DFT results

Crystal, Space group, Theory, Formation energy from the elements [eV per atom]
HgZnSiO4, I-4, r2SCAN, -1.8